## Ta4WIr5 (space group P4/mmm)
r2SCAN meta-GGA results
theoretical fundamental gap including spin–orbit effects: 0.00 eV

## CaY6Te8 (space group Fm-3m)
r2SCAN+rVV10 results
theoretical fundamental gap including spin–orbit effects: 0.00 eV

## ScPd8Bi2 (space group Immm)
r2SCAN meta-GGA results
theoretical fundamental gap including spin–orbit effects: 0.00 eV

## MnPdAuZn (space group I-4m2)
r2SCAN meta-GGA results
theoretical fundamental gap including spin–orbit effects: 0.00 eV

## Sc3Te3Se (space group I4_132)
HSE06 hybrid DFT results
theoretical fundamental gap including spin–orbit effects: 0.00 eV

## Sc4Pt3 (space group R-3)
r2SCAN meta-GGA results
theoretical fundamental gap including spin–orbit effects: 0.00 eV

## GeTeSe (space group C2/m)
r2SCAN+rVV10 results
theoretical fundamental gap including spin–orbit effects: 0.00 eV

## Y3RuPt2 (space group Cmmm)
r2SCAN meta-GGA results
theoretical fundamental gap including spin–orbit effects: 0.00 eV